[r2SCAN+rVV10 with HSE06 band edges] LaTlGeSe4 in Pbca, N(Se) center, site 8c at 0.09 0.66 0.7: ZPL of the conduction-band-to-defect transition (initial charge state 0) = 1.76 eV, relaxation energy for electron capture in charge state 0 = 0.73 eV, average phonon energy for electron capture in charge state 0 = 23 meV, classical barrier for nonradiative electron capture in the 0 charge state = 0.37 eV, emission peak energy for radiative electron capture in charge state 0 = 1.03 eV, luminescence band width at 300 K for capture of an electron by the defect with charge 0 = 0.47 eV